Computed values

* CuFe$_2$Zr$_3$ [P4/mmm]: LDA electronic density of states near the Fermi level (within about 0.2 eV) 0.792 states/eV per atom
* IrCoAl2 [P4/mmm], +2% biaxial strain in the (001) plane: LDA electronic density of states near the Fermi level (within about 0.2 eV) 0.424 states/eV per atom, average electron speed at the Fermi level 3.103 10⁵ m/s, largest single-site spin moment (m$_{max}$) 0.000 Bohr magnetons
* AlGa$_6$Mg [P4/mmm], 10 GPa: M06-SX electronic density of states near the Fermi level (within about 0.2 eV) 0.251 states/eV per atom
* rocksalt CdO: LDA electronic density of states near the Fermi level (within about 0.2 eV) 0.253 states/eV per atom, average electron speed at the Fermi level 2.271 10⁵ m/s